Simulation summary

HISS gives a Si dangling bond backed by three O close to the nitrided-SiO₂/Si₀.₇₅Ge₀.₂₅(110) interface, with Si₀.₇₅Ge₀.₂₅(110) strained to match Si (6.1 Å into the amorphous SiO2 from interface 1, total charge 0, reaction: Si• + HF → Si-F + H) (remark: one path at one site in one model; the released atom ends up bonded, not free; the reactants have a lower arrangement; not checked against measurements) an energy of the initial state relative to the neutral dangling bond alone and HF in the gas of -0.16 eV.

r2SCAN meta-GGA gives a Si dangling bond (backed by two Si and one Ge, a centre of the Pb family) near the interface of SiO₂ on strained Si₀.₅Ge₀.₅(001), lattice-matched in-plane to Si (0.9 Å into the Si0.5Ge0.5 from interface 1, total charge 0, reaction: Si• + HF → Si-F + H) (remark: one path at one site in one model; the released atom ends up bonded, not free; an end point may not be fully relaxed; not checked against measurements) an energy of the initial state relative to the neutral dangling bond alone and HF in the gas of -0.30 eV.

r2SCAN meta-GGA gives a Si dangling orbital (•Si≡Ge2O) in the near-interface region of HfO₂/SiO₂ on (001)-oriented Si₀.₇₅Ge₀.₂₅ strained to the Si lattice (0.4 Å into the Si0.75Ge0.25 from interface 4, the lower (001) face of Si0.75Ge0.25 against SiO2, total charge 0, reaction: Si• + HF → Si-F + H) (remark: one path at one site in one model; the released atom ends up bonded, not free; an end point may not be fully relaxed; the path dips below its start; not checked against measurements) an energy of the initial state relative to the neutral dangling bond alone and HF in the gas of -0.83 eV.